Within ωB97M-V/C-PCM//B3LYP-D4, Si–C bond cleavage in the low-k organosilicate cluster model Si(OSiH<sub>3</sub>)<sub>2</sub>(OH)–CH<sub>3</sub> by F⁻ with NH<sub>4</sub>⁺ in aqueous solution (3 extra explicit H2O, [preassociated etchant] = 1 M, direct route, no adduct) (remark: this method missed its lab check; the change with temperature is unreliable) is found to have a log10 of the Eyring rate constant per bond (s⁻¹) at 80 °C and 1 M preassociated etchant of -15.5. Within r²SCAN-D4/SMD//B3LYP-D4, Si(OH)F<sub>2</sub>-OH + HF + HCl in water, Si-O bond cleavage (explicit solvation by 3 extra waters, 1 molar etchant in preassociated form, associative channel) (remark: this method missed its lab check; the change with temperature is unreliable) is found to have a log10 of the Eyring rate constant per bond (s⁻¹) at 80 °C and 1 M preassociated etchant of 5.9. Within r²SCAN-D4/SMD//B3LYP-D4, neutral Ge–Si bond hydrolysis in Ge(SiH<sub>3</sub>)(OH)F–SiH<sub>3</sub> (SiGe cluster model) in water (model with 3 extra explicit waters, reacting associatively in pure water) (remark: this method missed its lab check; the change with temperature is unreliable; ωB97M-V's barriers for Ge and SiGe are far above those from measured etch rates) is found to have a log10 of the Eyring rate constant per bond (s⁻¹) in pure water at 80 °C of -10.4 and a log10 of the Eyring rate constant per bond (s⁻¹) in pure water at 160 °C of -7.7. Within PBE0-D3(BJ)/SMD//B3LYP-D4, peroxyacetic acid oxidation of the Si-Si bond in Si(OH)<sub>3</sub>-Si(SiH<sub>3</sub>)<sub>2</sub>GeH<sub>3</sub>, a cluster model of SiGe, in water (3 additional explicit water molecules, 1 M etchant, stepwise oxidation) (remark: this method missed its lab check; the change with temperature is unreliable) is found to have a common logarithm of the transition-state theory (TST) rate per bond per second in 1 molar etchant at 80 °C of 1.0. aqueous-phase scission of the silicon–oxygen bond in Si(OSiH<sub>3</sub>)(OH)<sub>2</sub>-OSiH<sub>3</sub> (a molecular model for SiO<sub>2</sub>) by H<sub>3</sub>PO<sub>4</sub> (associative pathway, 2 additional explicit waters, etchant concentration 1 mol/L) was studied in ωB97M-V/C-PCM//B3LYP-D4 (remark: this method missed its lab check; the change with temperature is unreliable), where its common logarithm of the transition-state theory (TST) rate per bond per second in 1 molar etchant at 80 °C equals 0.8 and its common logarithm of the transition-state theory (TST) rate per bond per second in 1 molar etchant at 160 °C equals 1.0. Within PBE0-D3(BJ)/SMD//B3LYP-D4, the aqueous cleavage of the Si-N bond of SiF3-N(SiH3)2 (a cluster model of silicon nitride) by OH⁻ (no further explicit waters, etchant at 1 mol/L, associative path) (remark: this method missed its lab check; the change with temperature is unreliable; with so few waters the barrier may be far off; ωB97M-V's Si-N barriers are far below those from measured etch rates) is found to have a common logarithm of the transition-state theory (TST) rate per bond per second in 1 molar etchant at 80 °C of -0.6. aqueous-phase scission of the hafnium–oxygen bond in Hf(OH)<sub>3</sub>-OHf(OH)<sub>3</sub> (a molecular model for HfO<sub>2</sub>) by HF (6 additional explicit H₂O, etchant at 1 mol L⁻¹, path starting with binding of the new group at the metal center) was studied in r²SCAN-D4/SMD//B3LYP-D4 (remark: this method missed its lab check; the change with temperature is unreliable; the metal has fewer neighbors than in many solids, so may react far more easily than its film; the metal may hold too few waters; ωB97M-V's barriers on metals are below measured ones; forms with a further bridge, which can be much lower, were left out), where its common logarithm of the transition-state theory (TST) rate per bond per second in 1 molar etchant at 80 °C equals 5.2. the aqueous oxidation of the Si-Si bond of SiH(OH)2-SiH3 (a cluster model of silicon) by ClO⁻ (3 further explicit waters, etchant at 1 mol/L, multistep oxidation) was studied in PBE0-D3(BJ)/SMD//B3LYP-D4 (remark: this method missed its lab check; the change with temperature is unreliable; only the oxidant's O transfer was searched, and its Cl transfer may be much faster), where its common logarithm of the transition-state theory (TST) rate per bond per second in 1 molar etchant at 80 °C equals 6.0. the aqueous cleavage of the Si-O bond of Si(CH3)2-O in the ring Si(CH3)2O(SiH2O) (a cluster model of a low-k organosilicate) by acid hydrolysis with H3O⁺ (associative pathway, 3 additional explicit waters, etchant concentration 1 mol/L) was studied in r²SCAN-D4/SMD//B3LYP-D4 (remark: this method missed its lab check; the change with temperature is unreliable; probably too high, as the hydronium must stay beside the bond), where its common logarithm of the transition-state theory (TST) rate per bond per second in 1 molar etchant at 80 °C equals 4.3 and its common logarithm of the transition-state theory (TST) rate per bond per second in 1 molar etchant at 160 °C equals 4.3. Within LC-ωPBE-D3(BJ)/SMD//B3LYP-D4, the wet-etch reaction in which liquid water breaks the Si-Si bond of silicon modeled as a SiH(SiH<sub>3</sub>)<sub>2</sub>-SiH<sub>3</sub> cluster (model with 6 extra explicit waters, reacting associatively in pure water) (remark: this method missed its lab check; the change with temperature is unreliable) is found to have a log10 of the Eyring rate constant per bond (s⁻¹) in pure water at 80 °C of -10.8 and a log10 of the Eyring rate constant per bond (s⁻¹) in pure water at 160 °C of -8.1. Si–N bond cleavage by H<sub>3</sub>PO<sub>4</sub> together with H<sub>3</sub>O⁺ in the silicon nitride cluster model Si(OH)<sub>3</sub>-NH<sub>2</sub> in aqueous solution (explicit solvation by 3 extra waters, 1 molar etchant in preassociated form, associative channel) was studied in ωB97M-V/C-PCM//B3LYP-D4 (remark: this method missed its lab check; the change with temperature is unreliable; ωB97M-V's Si-N barriers are far below those from measured etch rates), where its log10 of the Eyring rate constant per bond (s⁻¹) at 80 °C and 1 M preassociated etchant equals 8.9 and its log10 of the Eyring rate constant per bond (s⁻¹) at 160 °C and 1 M preassociated etchant equals 9.4. Within DLPNO-CCSD(T)/CBS//B3LYP-D4 plus ωB97M-V/SMD solvation, the aqueous oxidation of the Si-Si bond of SiH2(SiH3)-SiH3 (a cluster model of silicon) by HO2⁻ (2 further explicit waters, etchant at 1 mol/L, multistep oxidation) (remark: this method missed its lab check; the change with temperature is unreliable) is found to have a common logarithm of the transition-state theory (TST) rate per bond per second in 1 molar etchant at 80 °C of 4.2.